Calculated properties

According to HSE06, dangling bond on a silicon atom with two Si and one O nearest neighbors, in the vicinity of the HfO2/Si(001) interface (0.4 Å into the Si from interface 1, the upper (001) face of Si against HfO2, total charge 0, reaction: Si• + HF → Si-F + H) (remark: one path at one site in one model; the released atom ends up bonded, not free; an end point may not be fully relaxed; not checked against measurements) has an EFS relative to neutral DB + HF(g) of -0.86 eV and a total-energy change from separated reactants to separated products of -0.15 eV.
At the HISS level, a Si dangling bond (backed by two Si and one Ge, a model of the Pb1 centre) near the interface of SiO2 on Si0.75Ge0.25(001) coherently strained to Si (1.0 Å into the Si0.75Ge0.25 from interface 1, total charge 0, reaction: Si• + HF → Si-F + H) (remark: one path at one site in one model; an end point may not be fully relaxed; not checked against measurements) shows an EFS relative to neutral DB + HF(g) of 0.50 eV and a total-energy change from separated reactants to separated products of 0.49 eV.
According to LC-ωPBE, a Si dangling bond (backed by three Si, a centre of the Pb family) near the interface of Si(001) surface covered with Si4O5N2 (0.9 Å into the Si from interface 1, total charge 0, reaction: Si• + HF → Si-F + H) (remark: one path at one site in one model; the released atom ends up bonded, not free; an end point may not be fully relaxed; not checked against measurements) has an EFS relative to neutral DB + HF(g) of 0.19 eV and a total-energy change from separated reactants to separated products of 0.66 eV.
According to HSE06, an O₂Ge-back-bonded Ge dangling bond near the GeO2/Ge(001) interface of model 2 (1.1 Å into the amorphous GeO2 from interface 1, total charge 0, reaction: Ge• + HF → Ge-F + H) (remark: one path at one site in one model; an end point may not be fully relaxed; not checked against measurements) has an EFS relative to neutral DB + HF(g) of 1.06 eV and a total-energy change from separated reactants to separated products of 0.98 eV.
According to RPBE, an AsGaIn≡As• centre near the interface of Al2O3 on As-terminated In0.5Ga0.5As(001) (1.4 Å into the In0.5Ga0.5As from interface 2, the lower As-terminated (001) face of In0.5Ga0.5As against Al2O3, total charge 0, reaction: among the atoms of As• + HF, a step that breaks As-H and forms As-H) (remark: one path at one site in one model; the products have a lower arrangement; not checked against measurements) has an EFS relative to neutral DB + HF(g) of -0.78 eV.